Simulation summary

At the LAK on r2SCAN geometries level, an O atom (bonded to 2 In, 1 Ga and 1 Zn; 3.33 Å from the defect) at an O vacancy holding two H (charge 0; as two H on metals; the missing O was bonded to 1 In, 1 Ga and 1 Zn; nearest metals Ga at 1.9 Å, Zn at 2.3 Å, In at 2.5 Å, Ga at 2.8 Å and Ga at 3.1 Å) in amorphous InGaZnO4 (remark: such values missed their lab check; a learned potential made the glass; includes a lasting rearrangement of the glass) shows a ¹⁷O NMR quadrupolar coupling parameter C_Q of 0.67 MHz.